Simulation summary

Task: estimate the ωB97M-V/C-PCM//B3LYP-D4 result for the aqueous-phase F⁻ attack that cleaves the Si–N bond of the SiN_x model cluster Si(NH2)2F-NH2 (3 extra explicit H2O, [etchant] = 1 M, associative pathway) (remark: this method missed its lab check; ωB97M-V's Si-N barriers are far below those from measured etch rates).
Answer: maximum Gibbs energy rise from the reactants or any minimum to a later transition state at 25 °C 82.6 kJ mol⁻¹ and common logarithm of the transition-state theory (TST) rate per bond per second in 1 molar etchant at 25 °C -1.7

Task: estimate the PBE0-D3(BJ)/SMD//B3LYP-D4 result for Si–Br bond scission via acid hydrolysis with H3O⁺(aq) in the post-halogen-etch silicon model cluster SiH2(SiH3)–Br (3 extra explicit H2O, [etchant] = 1 M, associative pathway) (remark: this method missed its lab check; rough, as its top isn't a saddle; probably too high, as the hydronium must stay beside the bond).
Answer: maximum Gibbs energy rise from the reactants or any minimum to a later transition state at 25 °C 54.8 kJ mol⁻¹ and common logarithm of the transition-state theory (TST) rate per bond per second in 1 molar etchant at 25 °C 3.2

Q: What does PBE0-D3(BJ)/SMD//B3LYP-D4 give for the aqueous oxidation of the Si-Si bond of SiH2(OH)-Si(SiH3)3 (a cluster model of silicon) by peracetic acid (3 further explicit waters, etchant at 1 mol/L, multistep oxidation) (remark: this method missed its lab check)?
A: The maximum Gibbs energy rise from the reactants or any minimum to a later transition state at 25 °C is 67.7 kJ mol⁻¹ and the common logarithm of the transition-state theory (TST) rate per bond per second in 1 molar etchant at 25 °C is 0.9.

Task: estimate the ωB97M-V/SMD//B3LYP-D4 result for Si-O bond breaking by acid hydrolysis (H3O⁺, aqueous) in the Si(CH3)(OH)2-OSiH3 cluster model of a low-dielectric-constant organosilicate (3 extra explicit H2O, [etchant] = 1 M, associative pathway) (remark: this method missed its lab check; probably too high, as the hydronium must stay beside the bond).
Answer: maximum Gibbs energy rise from the reactants or any minimum to a later transition state at 25 °C 87.7 kJ mol⁻¹, common logarithm of the transition-state theory (TST) rate per bond per second in 1 molar etchant at 25 °C -2.6 and dilute-limit log k at 25 °C (k = second-order Eyring rate constant per bond in M⁻¹ s⁻¹) -2.6

Q: What does LC-ωPBE-D3(BJ)/SMD//B3LYP-D4 give for the acidic hydrolysis of the SiC or SiCO cluster model Si(OH)F2-CH2SiH3 at its Si–C bond by H3O⁺ in the aqueous phase (3 extra explicit H2O, [etchant] = 1 M, associative pathway) (remark: this method missed its lab check; probably too high, as the hydronium must stay beside the bond)?
A: The maximum Gibbs energy rise from the reactants or any minimum to a later transition state at 25 °C is 187.2 kJ mol⁻¹ and the common logarithm of the transition-state theory (TST) rate per bond per second in 1 molar etchant at 25 °C is -20.0.

Task: estimate the r²SCAN-D4/SMD//B3LYP-D4 result for the aqueous cleavage of the Si-O bond of Si(OH)3-OSiH3 (a cluster model of SiO2) by water (helped by H3PO4) (3 further explicit waters, etchant at 1 mol/L, associative path) (remark: this method missed its lab check).
Answer: maximum Gibbs energy rise from the reactants or any minimum to a later transition state at 25 °C 73.7 kJ mol⁻¹ and common logarithm of the transition-state theory (TST) rate per bond per second in 1 molar etchant at 25 °C -0.1

Task: estimate the DLPNO-CCSD(T)/CBS//B3LYP-D4 plus ωB97M-V/SMD solvation result for the aqueous cleavage of the Si-O bond of Si(OSiH3)2F-OSiH3 (a cluster model of SiO2) by HF with H3O⁺ (3 further explicit waters, etchant at 1 mol/L, its parts already together, associative path) (remark: this method missed its lab check).
Answer: maximum Gibbs energy rise from the reactants or any minimum to a later transition state at 25 °C 76.2 kJ mol⁻¹ and log10 k (Eyring, per bond, k in s⁻¹, 25 °C, 1 M preassociated etchant) -0.5

Q: What does ωB97M-V/SMD//B3LYP-D4 give for the aqueous cleavage of the Si-N bond of Si(OH)3-NH2 (a cluster model of silicon nitride) by water (helped by HF) (3 further explicit waters, etchant at 1 mol/L, associative path) (remark: this method missed its lab check; another path, with a much lower barrier, may be taken instead; ωB97M-V's Si-N barriers are far below those from measured etch rates)?
A: The maximum Gibbs energy rise from the reactants or any minimum to a later transition state at 25 °C is 13.5 kJ mol⁻¹ and the common logarithm of the transition-state theory (TST) rate per bond per second in 1 molar etchant at 25 °C is 10.4.

Task: estimate the r²SCAN-D4/SMD//B3LYP-D4 result for the aqueous cleavage of the B-O bond of [B(OH)3-OSiH3]⁻ (a cluster model of borosilicate glass) by F⁻ (3 additional explicit water molecules, 1 M etchant, dissociative pathway) (remark: this method missed its lab check; continuum solvation is poor at so high a charge).
Answer: maximum Gibbs energy rise from the reactants or any minimum to a later transition state at 25 °C 47.3 kJ mol⁻¹ and common logarithm of the transition-state theory (TST) rate per bond per second in 1 molar etchant at 25 °C 4.5

Task: estimate the r²SCAN-D4/SMD//B3LYP-D4 result for the aqueous cleavage of the Zr-N bond of Zr(OH)3-NHZr(OH)3 (a cluster model of the oxidised surface of a nitride of Zr) by H3PO4 (3 further explicit waters, etchant at 1 mol/L, a path on which the metal first binds the new group) (remark: this method missed its lab check; rough, as its top isn't a saddle; the metal has fewer neighbors than in many solids, so may react far more easily than its film; the metal may hold too few waters; ωB97M-V's barriers on metals are below measured ones; forms with a further bridge, which can be much lower, were left out).
Answer: maximum Gibbs energy rise from the reactants or any minimum to a later transition state at 25 °C 61.2 kJ mol⁻¹ and common logarithm of the transition-state theory (TST) rate per bond per second in 1 molar etchant at 25 °C 2.1

Q: What does LC-ωPBE-D3(BJ)/SMD//B3LYP-D4 give for the aqueous reaction of HF with [Ga(OH)3-NH2]⁻, a cluster representing GaN in base, to break the Ga-N bond (with 3 extra explicit water molecules and 1 M etchant, route where the new group first attaches to the metal) (remark: this method missed its lab check; the metal has fewer neighbors than in many solids, so may react far more easily than its film; the metal may hold too few waters; ωB97M-V's barriers on metals are below measured ones)?
A: The maximum Gibbs energy rise from the reactants or any minimum to a later transition state at 25 °C is 18.3 kJ mol⁻¹ and the common logarithm of the transition-state theory (TST) rate per bond per second in 1 molar etchant at 25 °C is 9.6.

Task: estimate the DLPNO-CCSD(T)/CBS//B3LYP-D4 plus ωB97M-V/SMD solvation result for the aqueous-phase F⁻ attack that cleaves the Si–N bond of the SiN_x model cluster SiH(OH)2-NHSiH3 (3 extra explicit H2O, [etchant] = 1 M, associative pathway) (remark: this method missed its lab check; ωB97M-V's Si-N barriers are far below those from measured etch rates).
Answer: maximum Gibbs energy rise from the reactants or any minimum to a later transition state at 25 °C 68.3 kJ mol⁻¹ and common logarithm of the transition-state theory (TST) rate per bond per second in 1 molar etchant at 25 °C 0.8

Task: estimate the r²SCAN-D4/SMD//B3LYP-D4 result for the aqueous cleavage of the Si-O bond of Si(OH)3-OH by acetic acid (3 further explicit waters, etchant at 1 mol/L, associative path) (remark: this method missed its lab check).
Answer: maximum Gibbs energy rise from the reactants or any minimum to a later transition state at 25 °C 60.7 kJ mol⁻¹ and common logarithm of the transition-state theory (TST) rate per bond per second in 1 molar etchant at 25 °C 2.2

Q: What does LC-ωPBE-D3(BJ)/SMD//B3LYP-D4 give for Si-Si bond cleavage in Si(SiH3)2(OH)-SiH3 (a cluster model of silicon) by OH⁻ in aqueous solution (1 further explicit water, etchant at 1 mol/L, associative path) (remark: this method missed its lab check; with so few waters the separated reactants lie too high, so the etchant seems too reactive)?
A: The maximum Gibbs energy rise from the reactants or any minimum to a later transition state at 25 °C is 59.6 kJ mol⁻¹ and the common logarithm of the transition-state theory (TST) rate per bond per second in 1 molar etchant at 25 °C is 2.4.

Q: What does LC-ωPBE-D3(BJ)/SMD//B3LYP-D4 give for HF-induced Si–Br bond rupture in SiH3-Br in aqueous media (explicit solvation by 3 further H2O, 1 mol dm⁻³ etchant, direct mechanism involving no adduct, as an alternative to the lowest route found) (remark: this method missed its lab check)?
A: The maximum Gibbs energy rise from the reactants or any minimum to a later transition state at 25 °C is 29.2 kJ mol⁻¹.

Task: estimate the ωB97M-V/SMD//B3LYP-D4 result for the aqueous oxidation of the Si-H bond of Si(OSiH3)3-H (a cluster model of silicon's native oxide) by HO2⁻ (stepwise oxidative pathway, 1 M etchant, 3 added explicit waters) (remark: this method missed its lab check; probably too high, as this functional overestimates saddles with a long O-O bond).
Answer: maximum Gibbs energy rise from the reactants or any minimum to a later transition state at 25 °C 66.2 kJ mol⁻¹, common logarithm of the transition-state theory (TST) rate per bond per second in 1 molar etchant at 25 °C 1.2 and dilute-limit log k at 25 °C (k = second-order Eyring rate constant per bond in M⁻¹ s⁻¹) 1.4